Calculated properties

crystal, system, theory, remark, result
non-crystalline Ga2O3, "Ga atom (bonded to 5 O at 1.78 to 2.06 Å), defect-free quenched configuration #2", HSE06 on r2SCAN geometries, such values missed their lab check; a learned potential made the glass, NQCC C_Q for Ga-71 -12.9 MHz
amorphous InGaZnO4 (cooled at 270 K/ps), "Ga atom (bonded to 4 O; 3.62 Å from the defect) at an O vacancy (charge +2; the missing O was bonded to 1 In and 2 Ga; nearest metals Ga at 1.6 Å, Ga at 2.1 Å, In at 2.3 Å, In at 3.3 Å and Zn at 3.6 Å)", LAK on r2SCAN geometries, such values missed their lab check; a learned potential made the glass; includes a lasting rearrangement of the glass, NQCC C_Q for Ga-71 17.6 MHz
Ga-Zn-O in the amorphous phase (Ga:Zn at. ratio 1:2), "Ga atom (bonded to 4 O at 1.82 to 1.91 Å), defect-free quenched configuration #2", LAK on r2SCAN geometries, such values missed their lab check; a learned potential made the glass, NQCC C_Q for Ga-71 22.9 MHz
amorphous In-Ga-Zn oxide (In:Ga:Zn = 1:3:2), "Ga atom (neighbours O at 1.84, 1.86 and 1.91 Å; H at 1.60 Å; nearest metal Ga at 2.84 Å; 1.6 Å from the defect) at an O vacancy holding one H (charge +1; as H on metal; the missing O was bonded to 1 In and 3 Ga; nearest metals Ga at 1.6 Å, Ga at 2.3 Å, In at 2.4 Å, Ga at 2.5 Å and Ga at 3.1 Å)", LAK on r2SCAN geometries, such values missed their lab check; a learned potential made the glass, NQCC C_Q for Ga-71 17.9 MHz; electric-field-gradient (EFG) asymmetry η 0.58